Q: What does rVV10 give for GaAl₅Te₆ in Cm (remark: doubtful: it relaxed to a cell whose proportions differ from the given one's by over 8%)?
A: The B0 is 26 GPa.

Task: estimate the LDA result for Al₂GaInS₆ in R3.
Answer: B0 98 GPa

Task: estimate the PBEsol+D3(BJ) result for Al₂ScAg₃O₆ in C2/m.
Answer: B0 166 GPa

Task: estimate the GGA-PBEsol result for BaLaTe2 in R-3m.
Answer: B0 45 GPa

Q: What does PET-OMAD-S (machine-learned potential) give for Al₂AuAg₇Sb in Cm?
A: The B0 is 102 GPa.

Task: estimate the GGA-PBEsol result for ScBaTe₃ in C2/m.
Answer: B0 28 GPa

Q: What does r²SCAN give for In₂AlAs₃ in Cmc2₁?
A: The B0 is 63 GPa.

Q: What does MACE-MPA-0 (machine-learned potential) give for ZrHf₅N₄O₆ in Cm?
A: The B0 is 180 GPa.

Q: What does PET-MAD-S 1.6 (machine-learned potential) give for In₃Cd₂ZnP₃Se₃ in Cm?
A: The B0 is 58 GPa.

Task: estimate the SevenNet-0 (machine-learned potential) result for Ag₂LuO₄ in I4₁/a.
Answer: B0 119 GPa

Task: estimate the HSE result for Ga₂HgZn₃V₂ in Fmmm.
Answer: B0 124 GPa

Q: What does PET-OMat-S (machine-learned potential) give for In₃CdGa₂Zr₁₀ in Fmm2?
A: The B0 is 98 GPa.

Task: estimate the PET-OMAD-S (machine-learned potential) result for Zn₆AgPt₅ in Cmmm.
Answer: B0 172 GPa

Q: What does SevenNet-0 (machine-learned potential) give for Cd₈SeTe₇ in Pmm2?
A: The B0 is 35 GPa.

Q: What does PET-MAD-S 1.6 (machine-learned potential) give for Ru₃NbTaTi in P4mm?
A: The B0 is 180 GPa.

Task: estimate the MACE-MPA-0 (machine-learned potential) result for LiNa₃H₁₂Si₈O₂₄ in P1.
Answer: B0 43 GPa

Task: estimate the GGA-PBEsol result for SnAuAs in P3m1.
Answer: B0 83 GPa

Q: What does MACE-MPA-0 (machine-learned potential) give for AlCr₄Te₈ in F4̄3m?
A: The B0 is 35 GPa.

Q: What does PET-MAD-S 1.6 (machine-learned potential) give for Zn2PAt in I-42d?
A: The B0 is 43 GPa.

Q: What does MACE-MPA-0 (machine-learned potential) give for Al₅Ni₂Co₂Ru in P4mm?
A: The B0 is 178 GPa.

Task: estimate the GGA-PBEsol result for Ag₂Pt₄Se₅S in Cm.
Answer: B0 68 GPa

Task: estimate the PET-OMat-S (machine-learned potential) result for Sr3CaMgIn3 in R3m.
Answer: B0 27 GPa

Task: estimate the PET-MAD-S 1.6 (machine-learned potential) result for Cs2SrSn2Se4 in C2/m.
Answer: B0 20 GPa

Task: estimate the GGA-PBEsol result for LaLiNaKI₆ in R3.
Answer: B0 14 GPa